We ran a collision-limit estimate on ωB97M(2)//PBE0-D3(BJ) on the gas-phase reaction Mg(acac)2(OMe2) → Mg(acac)2 + Me2O (acac: acetylacetonato) (remark: not checked against measurements) and found that its maximum possible log10 k∞ at 200 °C, k∞ in s⁻¹ is 12.5.
We ran a collision-limit estimate on ωB97M(2)//PBE0-D3(BJ) on the gas-phase reaction CoCp(CO)(OH2) → CoCp(CO) + H2O (remark: not checked against measurements; a ground state's spin is unsure; at the collision or kT/h limit) and found that its maximum possible log10 k∞ at 200 °C, k∞ in s⁻¹ is 13.0.
We ran a collision-limit estimate on ωB97M-V//PBE0-D3(BJ) on the gas-phase reaction Ti(MeCp)(NEtMe)3 → Ti(MeCp)(NEtMe)2 + NEtMe (remark: not checked against measurements) and found that its maximum possible log10 k∞ at 200 °C, k∞ in s⁻¹ is -7.4, its maximum possible log10 k∞ at 300 °C, k∞ in s⁻¹ is -2.4 and its maximum possible log10 k∞ at 400 °C, k∞ in s⁻¹ is 1.1.
When the gas-phase reaction V(NEtMe)4 → V(NEtMe)3 + NEtMe is calculated with a collision-limit estimate on ωB97M-V//PBE0-D3(BJ) (remark: not checked against measurements), the maximum possible log10 k∞ at 200 °C, k∞ in s⁻¹ is -9.1, the maximum possible log10 k∞ at 300 °C, k∞ in s⁻¹ is -3.9 and the maximum possible log10 k∞ at 400 °C, k∞ in s⁻¹ is -0.3.
When the gas-phase reaction Pt(nacnac)2 → Pt(nacnac) + nacnac (nacnac: N,N'-dimethyl-2,4-pentanediiminato) is calculated with a collision-limit estimate on ωB97M(2)//PBE0-D3(BJ) (remark: not checked against measurements), the maximum possible log10 k∞ at 200 °C, k∞ in s⁻¹ is -24.2, the maximum possible log10 k∞ at 300 °C, k∞ in s⁻¹ is -15.9 and the maximum possible log10 k∞ at 400 °C, k∞ in s⁻¹ is -10.0.
We ran a collision-limit estimate on CCSD(T)//PBE0-D3(BJ) on the gas-phase reaction WO → W + O (remark: not checked against measurements; spin-orbit coupling is treated only roughly; a ground state's spin is unsure) and found that its maximum possible log10 k∞ at 200 °C, k∞ in s⁻¹ is -62.1, its maximum possible log10 k∞ at 300 °C, k∞ in s⁻¹ is -48.5 and its maximum possible log10 k∞ at 400 °C, k∞ in s⁻¹ is -38.9.
We ran a collision-limit estimate on ωB97M-V//PBE0-D3(BJ) on the gas-phase reaction YCl2(NHtBu) → YCl2 + NHtBu (remark: not checked against measurements) and found that its maximum possible log10 k∞ at 200 °C, k∞ in s⁻¹ is -25.0, its maximum possible log10 k∞ at 300 °C, k∞ in s⁻¹ is -17.2 and its maximum possible log10 k∞ at 400 °C, k∞ in s⁻¹ is -11.7.
We ran a collision-limit estimate on CCSD(T)//PBE0-D3(BJ) on the gas-phase reaction WCl5(NHtBu) → WCl5 + NHtBu (remark: not checked against measurements; spin-orbit coupling is treated only roughly) and found that its maximum possible log10 k∞ at 200 °C, k∞ in s⁻¹ is -4.6, its maximum possible log10 k∞ at 300 °C, k∞ in s⁻¹ is -0.4 and its maximum possible log10 k∞ at 400 °C, k∞ in s⁻¹ is 2.6.
When the gas-phase reaction Cr(PF3)5 → Cr(PF3)4 + PF3 is calculated with a collision-limit estimate on CCSD(T)//PBE0-D3(BJ) (remark: not checked against measurements), the maximum possible log10 k∞ at 200 °C, k∞ in s⁻¹ is -0.7, the maximum possible log10 k∞ at 300 °C, k∞ in s⁻¹ is 2.6 and the maximum possible log10 k∞ at 400 °C, k∞ in s⁻¹ is 5.0.
We ran a collision-limit estimate on ωB97M(2)//PBE0-D3(BJ) on the gas-phase reaction InH3(NHMe2) → InH3 + HNMe2 (remark: not checked against measurements) and found that its maximum possible log10 k∞ at 200 °C, k∞ in s⁻¹ is 6.9, its maximum possible log10 k∞ at 300 °C, k∞ in s⁻¹ is 8.6 and its maximum possible log10 k∞ at 400 °C, k∞ in s⁻¹ is 9.8.
We ran a collision-limit estimate on r²SCAN-D4//PBE0-D3(BJ) on the gas-phase reaction Ge(nPr)4 → Ge(nPr)3 + nPr (remark: not checked against measurements) and found that its maximum possible log10 k∞ at 200 °C, k∞ in s⁻¹ is -11.0, its maximum possible log10 k∞ at 300 °C, k∞ in s⁻¹ is -5.3 and its maximum possible log10 k∞ at 400 °C, k∞ in s⁻¹ is -1.3.
We ran a collision-limit estimate on r²SCAN-D4//PBE0-D3(BJ) on the gas-phase reaction CuCl(PF3) → CuCl + PF3 (remark: not checked against measurements) and found that its maximum possible log10 k∞ at 200 °C, k∞ in s⁻¹ is -3.3, its maximum possible log10 k∞ at 300 °C, k∞ in s⁻¹ is 0.4 and its maximum possible log10 k∞ at 400 °C, k∞ in s⁻¹ is 2.9.
We ran a collision-limit estimate on r²SCAN-D4//PBE0-D3(BJ) on the gas-phase reaction SnH2F2 → SnH2F + F (remark: not checked against measurements) and found that its maximum possible log10 k∞ at 200 °C, k∞ in s⁻¹ is -36.5, its maximum possible log10 k∞ at 300 °C, k∞ in s⁻¹ is -27.1 and its maximum possible log10 k∞ at 400 °C, k∞ in s⁻¹ is -20.5.
When the gas-phase reaction AlMe2(O2CH) → AlMe2 + O2CH is calculated with a collision-limit estimate on r²SCAN-D4//PBE0-D3(BJ) (remark: not checked against measurements), the maximum possible log10 k∞ at 200 °C, k∞ in s⁻¹ is -39.8, the maximum possible log10 k∞ at 300 °C, k∞ in s⁻¹ is -29.4 and the maximum possible log10 k∞ at 400 °C, k∞ in s⁻¹ is -22.2.
We ran a collision-limit estimate on r²SCAN-D4//PBE0-D3(BJ) on the gas-phase reaction HfCl2(OiPr)2 → HfCl2(OiPr) + OiPr (remark: not checked against measurements) and found that its maximum possible log10 k∞ at 200 °C, k∞ in s⁻¹ is -34.6, its maximum possible log10 k∞ at 300 °C, k∞ in s⁻¹ is -25.1 and its maximum possible log10 k∞ at 400 °C, k∞ in s⁻¹ is -18.4.
We ran a collision-limit estimate on PBE0-D3(BJ) on the gas-phase reaction BiMe2I → BiMe2 + I (remark: not checked against measurements) and found that its maximum possible log10 k∞ at 200 °C, k∞ in s⁻¹ is -8.7, its maximum possible log10 k∞ at 300 °C, k∞ in s⁻¹ is -4.4 and its maximum possible log10 k∞ at 400 °C, k∞ in s⁻¹ is -1.4.
We ran a collision-limit estimate on ωB97M-V//PBE0-D3(BJ) on the gas-phase reaction ScMe3 → ScMe2 + Me (remark: not checked against measurements) and found that its maximum possible log10 k∞ at 200 °C, k∞ in s⁻¹ is -14.9, its maximum possible log10 k∞ at 300 °C, k∞ in s⁻¹ is -9.4 and its maximum possible log10 k∞ at 400 °C, k∞ in s⁻¹ is -5.5.
When the gas-phase reaction TiCpMe3 → TiCpMe2 + Me is calculated with a collision-limit estimate on ωB97M(2)//PBE0-D3(BJ) (remark: not checked against measurements), the maximum possible log10 k∞ at 200 °C, k∞ in s⁻¹ is -8.2, the maximum possible log10 k∞ at 300 °C, k∞ in s⁻¹ is -3.7 and the maximum possible log10 k∞ at 400 °C, k∞ in s⁻¹ is -0.6.
We ran a collision-limit estimate on ωB97M(2)//PBE0-D3(BJ) on the gas-phase reaction Pt(CO)3(CNMe) → Pt(CO)3 + CNMe (CNMe: methyl isocyanide) (remark: not checked against measurements) and found that its maximum possible log10 k∞ at 200 °C, k∞ in s⁻¹ is 8.6, its maximum possible log10 k∞ at 300 °C, k∞ in s⁻¹ is 10.1 and its maximum possible log10 k∞ at 400 °C, k∞ in s⁻¹ is 11.2.
When the gas-phase reaction InH2(vinyl) → InH2 + vinyl is calculated with a collision-limit estimate on ωB97M-V//PBE0-D3(BJ) (remark: not checked against measurements), the maximum possible log10 k∞ at 200 °C, k∞ in s⁻¹ is -15.6, the maximum possible log10 k∞ at 300 °C, k∞ in s⁻¹ is -9.8 and the maximum possible log10 k∞ at 400 °C, k∞ in s⁻¹ is -5.7.
When the gas-phase reaction Fe(CO)4(SMe2) → Fe(CO)3(SMe2) + CO is calculated with a collision-limit estimate on CCSD(T)//PBE0-D3(BJ) (remark: not checked against measurements; a ground state's spin is unsure; a large T1 diagnostic), the maximum possible log10 k∞ at 200 °C, k∞ in s⁻¹ is 3.0, the maximum possible log10 k∞ at 300 °C, k∞ in s⁻¹ is 5.9 and the maximum possible log10 k∞ at 400 °C, k∞ in s⁻¹ is 8.0.
We ran a collision-limit estimate on PBE0-D3(BJ) on the gas-phase reaction Si(NEtMe)(OMe)3 → Si(NEtMe)(OMe)2 + OMe (remark: not checked against measurements) and found that its maximum possible log10 k∞ at 200 °C, k∞ in s⁻¹ is -33.5, its maximum possible log10 k∞ at 300 °C, k∞ in s⁻¹ is -24.2 and its maximum possible log10 k∞ at 400 °C, k∞ in s⁻¹ is -17.7.
When the gas-phase reaction Zr(SiMe3)(OMe)3 → Zr(OMe)3 + SiMe3 is calculated with a collision-limit estimate on ωB97M(2)//PBE0-D3(BJ) (remark: not checked against measurements), the maximum possible log10 k∞ at 200 °C, k∞ in s⁻¹ is -8.0, the maximum possible log10 k∞ at 300 °C, k∞ in s⁻¹ is -3.3 and the maximum possible log10 k∞ at 400 °C, k∞ in s⁻¹ is 0.1.
When the gas-phase reaction B(allyl)Cl2 → BCl2 + allyl is calculated with a collision-limit estimate on CCSD(T)//PBE0-D3(BJ) (remark: not checked against measurements; the program warned about an electronic state), the maximum possible log10 k∞ at 200 °C, k∞ in s⁻¹ is -22.4, the maximum possible log10 k∞ at 300 °C, k∞ in s⁻¹ is -15.2 and the maximum possible log10 k∞ at 400 °C, k∞ in s⁻¹ is -10.2.